Computed values

WC/2.6 nm HfO2/0.5 nm SiO2 gate stack with 2 C in the O layer
functional: Tsu-Esaki tunnelling with the PBEsol/HSE06 barrier and PBEsol band mass
log10 of the gate leakage J_leak: -6.20 A/cm²

NbN/2.5 nm HfO2/0.4 nm SiO2 gate stack with 3 N in the O layer
functional: Tsu-Esaki tunnelling with the PBEsol/HSE06 barrier and PBEsol band mass
log10 of the gate leakage J_leak: -4.59 A/cm²

HfN/2.4 nm HfO2/0.5 nm SiO2 gate stack with 2 N in the O layer
functional: Tsu-Esaki tunnelling with the PBEsol/HSE06 barrier and PBEsol band mass
log10 of the gate leakage J_leak: -3.64 A/cm²

TiC on 3 nm HfO2 and 0.7 nm SiO2, oxygen plane with 3 vacant, contact plane with 4 vacant, second plane with 2 O
functional: Tsu-Esaki tunnelling with the PBEsol/HSE06 barrier and PBEsol band mass
log10 of the gate leakage J_leak: -10.6 A/cm²

MoC on 2.3 nm HfO2 and 0.4 nm SiO2, cap plane with 1 Sc, oxygen plane with 3 N, contact plane with 2 Re
functional: Tsu-Esaki tunnelling with the PBEsol/HSE06 barrier and PBEsol band mass
log10 of the gate leakage J_leak: -5.22 A/cm²

TiN/2.75 nm HfO2/0.4 nm SiO2 gate stack (cap plane: 2 Al, O-plane vacancies: 3, contact-plane vacancies: 4)
functional: Tsu-Esaki tunnelling with the PBEsol/HSE06 barrier and PBEsol band mass
log10 of the gate leakage J_leak: -12.7 A/cm²